{"formula": "orthorhombic Mg₂TaN₃ (magnesium tantalum nitride)", "sg": "Cmc2₁, no. 36", "case": "(100) facet, 15.2 Å thick film", "xc": "optB86b-vdW", "calculated band gap [eV]": 2.69}
{"formula": "hexagonal Pt-Al compound Pt₅Al", "sg": "P6̄2m, no. 189", "xc": "TASK", "calculated band gap [eV]": 0.00}
{"formula": "stage-2 LiC₁₂", "case": "atomically thin sheet, layer number N = 1", "xc": "DFT-LDA", "workfunction [eV]": 3.63}
{"formula": "A15 V3Sn", "sg": "Pm-3n", "case": "As substituting for Sn, 1 in 8", "xc": "r2SCAN meta-GGA", "substitution energy E_sub [eV]": -1.62}
{"formula": "orthorhombic W-Cr compound WCr (001) surface", "sg": "Imma, no. 74", "case": "17.0 Å thick film", "xc": "DFT-LDA", "remark": "doubtful: it includes the strain energy of another functional's geometry", "γ_surf [J m-2]": 3.50}
{"formula": "orthorhombic ordered HfS₀.₅Se₁.₅", "sg": "Pmn2₁, no. 31", "case": "atomically thin sheet, 2-layer stack", "xc": "mTASK", "remark": "doubtful", "E_vac − E_CBM [eV]": 4.46}
{"formula": "rhombohedral Ta₃Sr₃BaNaO₁₂", "sg": "R3̄m, no. 166", "xc": "r²SCAN+rVV10", "average volume per atom [Å^3/atom]": 13.5}
{"formula": "MnAl₂Ge (manganese aluminum germanide)", "case": "thin (001)-oriented layer, ~8 Å thick, indexed on the ordered crystal's axes", "xc": "DFT (PBEsol)", "length of lattice vector a [angstrom]": 3.817, "lattice constant b [angstrom]": 7.642, "average nearest-neighbor distance ⟨d_NN⟩ [angstrom]": 2.455, "out-of-plane distance between the outermost atoms [angstrom]": 6.415}
{"formula": "tetragonal TbIrSi₃ (terbium iridium silicide)", "sg": "I4mm, no. 107", "case": "nickel-for-iridium substitution, 1/5 substitution", "xc": "DFT (PBEsol)", "mean density of states in a window of roughly ±0.4 eV centred on E_F [states/eV per atom]": 1.469, "DOS spin polarization near E_F [%]": -79.91, "total magnetic moment per cell [μB]": 28.92, "largest local magnetic moment (spin contribution) [μB]": 5.813}
{"formula": "BaIr2In5", "sg": "Immm", "case": "(100) surface, 10.9 Å film", "xc": "BEEF-vdW", "remark": "doubtful: it includes the strain energy of another functional's geometry", "γ_surf [J m-2]": 0.77}
{"formula": "MgGa2SnN4", "sg": "Pm", "case": "neutral O interstitial, 32-atom cell, from the pure elements", "xc": "r2SCAN meta-GGA", "formation enthalpy [eV]": 0.55}
{"formula": "Ni5GeSi", "sg": "P4/mmm", "case": "neutral Si-on-Ge antisite, 28-atom cell, from the pure elements", "xc": "PET-OMat-S (machine-learned potential)", "formation enthalpy [eV]": -0.60}
{"formula": "orthorhombic Zr₂AuC (zirconium gold carbide)", "sg": "Cmcm, no. 63", "case": "(100) facet, 8.1 Å thick film", "xc": "DFT (PBEsol)", "γ_surf [J m-2]": 2.32}
{"formula": "Ga2SeS", "sg": "P2/m", "case": "sheet, 2 layers", "xc": "HISS", "calculated smallest direct gap [eV]": 3.015, "m_h* (harmonic average over directions) [m0]": 5.045}
{"formula": "Hf2ZrPt2Se10", "sg": "Cm", "xc": "HSE06+D3", "average distance from Hf to its 6 nearest neighbors [angstrom]": 2.654, "average distance from Zr to its 6 nearest neighbors [angstrom]": 2.674}
{"formula": "orthorhombic ordered AlP₀.₂₅As₀.₇₅", "sg": "Amm2, no. 38", "xc": "HSE06@PBE", "calculated widest DOS gap near the Fermi level E_F [eV]": 1.971, "calculated gap between the highest occupied and lowest unoccupied levels [eV]": 1.971}
{"formula": "tetragonal Mg-Sc-Al compound MgSc₄Al₅ (110) surface", "sg": "P4/mmm, no. 123", "case": "8.9 Å thick film", "xc": "HSE12s", "calculated band gap [eV]": 0.00}
{"formula": "rhombohedral ordered GeS₀.₅Te₀.₅ (112̄0) surface", "sg": "R3m, no. 160", "case": "4.0 Å thick film", "xc": "DFT (PBEsol)", "γ_surf [J m-2]": 0.25}
{"formula": "orthorhombic Pt-Ni-Al compound Pt₃Ni₂Al (010) surface", "sg": "Cmmm, no. 65", "case": "11.6 Å thick film", "xc": "DFT (PBEsol)", "calculated band gap [eV]": 0.00}
{"formula": "Ta4Rh", "sg": "I4/m", "xc": "r²SCAN+D3(BJ)-ATM", "mean density of states in a window of roughly ±0.2 eV centred on E_F [states/eV per atom]": 0.632}
{"formula": "tetragonal Mg₂ScGe (magnesium scandium germanide)", "sg": "P4/mmm, no. 123", "case": "neutral magnesium antisite on the germanium site, 32-atom supercell, referenced to the pure elements", "xc": "TM", "remark": "doubtful: it includes the strain energy of another functional's geometry", "formation enthalpy [eV]": 1.63}
{"formula": "cubic Mo-Al compound MoAl", "sg": "Fd3̄m, no. 227", "xc": "DFT-LDA", "remark": "doubtful: it includes the strain energy of another functional's geometry", "E_f [eV/atom]": -0.19}
{"formula": "orthorhombic La-Ir-Ni compound La₂Ir₂Ni (100) surface", "sg": "Immm, no. 71", "case": "4.3 Å thick film", "xc": "r²SCAN+rVV10", "mean density of states in a window of roughly ±0.2 eV centred on E_F [states/eV per atom]": 0.879}
{"formula": "In6NAs5", "sg": "Cm", "xc": "DFT (PBEsol)", "length of lattice vector a [angstrom]": 7.186, "lattice constant b [angstrom]": 12.54, "lattice parameter c [angstrom]": 7.192}